At the HLE16 level, ordered GaTe0.25Se0.25S0.5 (#8) shows an onset of strong absorption (10 per μm) of 3.174 eV, a reflectance at 589 nm of 22.78 %, a refractive index at 589 nm of 2.824, an extinction coefficient at 589 nm of 0.083, a refractive index at 193 nm of 2.023 and an extinction coefficient at 193 nm of 2.044. At the MS0 level, W substituting for Mo in Ti2MoPd (P4/mmm) (1 in 8) shows a density of states within about 0.4 eV of the Fermi level of 0.697 states/eV per atom. At the GGA-PBEsol level, Y2IrNi (P21/m) shows a formation energy of -0.62 eV/atom. According to PET-OMAD-S+D3(BJ) (machine-learned potential), ordered Mg0.5Cd0.5Se0.25Te0.75 (#38) has a transverse speed of sound in a polycrystal of 1.500 km/s and an elastic Debye temperature of 160.8 K. According to r2SCAN+rVV10, germanium-site lead in chalcopyrite ZnGeAs2 (1 in 10) has a substitution energy of 0.66 eV. At the mBEEF level, BaZnTiSe4 (#125) (remark: doubtful: it includes the strain energy of another functional's geometry) shows a formation energy of -1.39 eV/atom. At the PET-OMat-S (machine-learned potential) level, CdGeN2 (110) (#122) (5.2 Å film) shows a surface energy of 1.37 J/m2. At the MACE-MPA-0 (machine-learned potential) level, ZrRh2 (#62) (remark: without LO-TO splitting) shows a highest zone-center phonon frequency of 208 cm-1. At the r2SCAN+D3(BJ) level, a neutral tellurium-on-vanadium antisite in VPt2S4Te2 (#2) (36-atom cell) shows a mean outward shift of the defect site's first shell of neighbours of 0.178 Å and a largest shift of a host atom of 0.362 Å. At the optB88-vdW level, nickel-site platinum in Ru2NiB2 (#127) (1 in 8) shows a density of states within about 0.4 eV of the Fermi level of 0.660 states/eV per atom. According to GGA-PBEsol, neutral oxygen in an interstitial position in ordered Sc0.125Ga0.5Al0.375N (#8) (32-atom cell, from the pure elements) has a formation energy of 0.22 eV. According to HSE, In2Ga3AlSb6 (P-4m2) has a computed widest gap near the Fermi level of 0.605 eV and a computed gap between filled and empty levels of 0.605 eV. At the MACE-MPA-0 (machine-learned potential) level, chromium-site vanadium in ordered Hf0.5Zr0.5Cr2 (#216) (1 in 16) shows a substitution energy of 0.01 eV. At the r2SCAN+rVV10 level, WTi2C2Si (#156) shows a density of states within about 0.4 eV of the Fermi level of 0.373 states/eV per atom. At the HSE level, CaNb2O6 (010) (#12) (3.8 Å film) shows an ionization energy of 8.24 eV. At the DD-RSH-CAM level, a neutral oxygen vacancy (site 4 of 6) in Rb3VCO8 (#8) (26-atom cell) shows a computed widest gap near the Fermi level of 5.357 eV and a computed gap between filled and empty levels of 5.357 eV. At the AM05 level, zinc-site zirconium in gahnite (ZnAl2O4) (1 in 8) (remark: doubtful: the moment doesn't fit the electron count, so bands are partly filled on this k-mesh) shows a computed widest gap near the Fermi level of 4.041 eV and a computed gap between filled and empty levels of 0.000 eV. According to MS-PBEl, a neutral Ti-on-Zr antisite in HfZr2Ti2N5 (Immm) (50-atom cell) has a density of states within about 0.4 eV of the Fermi level of 0.403 states/eV per atom. According to HISS, the (100) facet of avogadrite (KBF4) (#62) (4.3 Å film) has an electron affinity of 0.84 eV. At the HSE level, Sr3SeF3 (#148) shows a lattice constant a of 7.305 Å and a lattice constant c of 21.10 Å. At the HSE level, selenium-site phosphorus in ordered BeSe0.5Te0.5 (#122) (1 in 16) shows a computed widest gap near the Fermi level of 2.800 eV and a computed gap between filled and empty levels of 0.000 eV. According to MS0, CaZn3Ga (#107) has a density of states within about 0.4 eV of the Fermi level of 0.378 states/eV per atom. At the r²SCAN level, the (100) surface of Ag2SnS2Se (Cmc21) (12.2 Å film) shows an ionization energy of 5.59 eV. According to LDA, germanium-site bismuth (next to 5 Ge, 2 Nb and 3 Ta) in TaNb2Ge6 (#21) (4.17% Bi) has a density of states within about 0.4 eV of the Fermi level of 0.357 states/eV per atom. According to HSE03, a (10-10) film of GdPdSb (about 8 Å thick, with Ni for the outermost Pd) has a net magnetic moment of 2.33 μB/atom. According to HSE, Cs3TlK4S4 (#6) has a median energy of the optical transitions of 6.242 eV. At the GGA-PBEsol level, a neutral Au vacancy in CsAuCdSe2 (C2/m) (30-atom cell, from the pure elements) shows a formation energy of 1.17 eV. According to HSE, Sc3SiTe2 (#12) has a density of states within about 0.4 eV of the Fermi level of 0.328 states/eV per atom. At the r2SCAN+SOC level, tungsten-site strontium in hexagonal WN (#187) (1 in 18) shows a density of states within about 0.4 eV of the Fermi level of 0.362 states/eV per atom. According to HSE, a neutral chlorine vacancy (4-fold site) in α-Gd2NCl3 (24-atom cell, from the pure elements) (remark: doubtful: it includes the strain energy of another functional's geometry) has a formation energy of 4.61 eV. According to SCAN+rVV10, BaCa3La2Nb2O12 (Pm) (remark: doubtful) has a mean electron effective mass of 1.03 m_e. According to GGA-PBEsol, Ta2MnSe4 (P-1) has a density of states within about 0.4 eV of the Fermi level of 0.394 states/eV per atom and a largest spin moment on one atom of 3.870 μB.